Computed values

r2SCAN on r2SCAN+rVV10 geometries gives a substrate-free Hf$_{0.5}$Zr$_{0.5}$O$_2$ film with a thickness of 6 cation layers, cut parallel to the (001) plane of the polar Pca21 crystal ([001] polar axis, layer-by-layer Hf/Zr ordering, O → 2 F exchange on both faces (2 per face per 26 Å²), faces assigned by as-cut polarity) (remark: not checked against measurements; the film left that phase as it relaxed, and what it became depends on the search) a surface excess energy per unit area, averaged over the top and bottom surfaces and referenced to the crystal and free HF and H$_2$O at 0 K of -1.605 J m⁻², a ΔE vs. bulk m-phase (P21/c) and free HF and H$_2$O at 0 K of -386.3 meV per cation and a vacuum level (VL) offset of the +P face with respect to the −P face of 0.00 eV.
BEEF-vdW on rescaled rev-vdW-DF2 geometries predicts that C in place of one Si atom in the top plane of the Si/Ti-terminated C54-TiSi2(131) surface (axes a < b < c, C relaxes off the site) (remark: the same calculation in rev-vdW-DF2 missed its lab check on pure metals) has a substitutional defect formation energy (μ_C from gaseous CH$_4$ minus 2 H$_2$, μ_Si from bulk solid Si) of 2.84 eV and an E$_{segr}$ from a like site at 4.6 Å depth to this site (negative if exothermic) of -1.38 eV.